DFT results

Compound & Space group & Functional & Result & measured \\
\hline
C14H10BrNO2 & Cc & hybrid DFT (HSE06) & calculated smallest direct band-gap energy Eg,dir 3.89 eV; calculated energy gap including spin-orbit interaction 3.86 eV & - \\
orthorhombic Ag8GeTe6 & Pmn21, orthorhombic & hybrid DFT (HSE06) & calculated smallest direct band-gap energy Eg,dir 0.71 eV; calculated energy gap including spin-orbit interaction 0.58 eV; calculated smallest same-k valence-to-conduction gap with SOC 0.58 eV & Ag8GeTe6 (F-43m): optical gap 0.43 eV (293 K, absorption edge), optical gap 0.47 eV (295 K, absorption edge) \\